DFT results

r2SCAN on HSE06 geometries gives the C-Si pair (C_{O}–Si_{Al}) in α-aluminum oxide (charge 0, spin 1/2, about C1 symmetry, nucleus: Si with 5 O at 1.79 to 1.99 Å and 1 C at 1.80 Å, part of the defect, 1.8 Å from the atom with the most spin) (remark: the isotropic part lacks core polarization) a ²⁹Si Fermi contact term of 46.3 MHz and an anisotropic ²⁹Si hyperfine constant b (A∥ = a + 2b) of -1.88 MHz.
HSE06 ΔSCF on r2SCAN+rVV10 geometries predicts that a surface Hf atom (bonded to 6 O, and to Cl of the adsorbate; 1.3 Å below the adsorbate-free surface's top heavy atom; one of 3 alike) beside reacted SOCl2 (split into ClOS (on Hf and O) and Cl (on Hf)) on pristine monoclinic HfO₂(1̄11) (surface coverage 0.76 nm⁻²) (remark: its lab check passed, but had no case like this; its calibration, in a metal, may not carry over; other products may be lower; less sure for a transition metal in a compound) has a Hf 4f7/2 binding energy (referenced to the vacuum level of the adsorbate-free surface, calibrated to one measured line) of 21.65 eV.